First-principles data

formula, symmetry, theory, shortest Cd–X distance (X in the first shell) [angstrom], d_max from Cd to its first coordination shell [angstrom]
Cd2As3I, C2/c, r2SCAN, 2.667, 3.016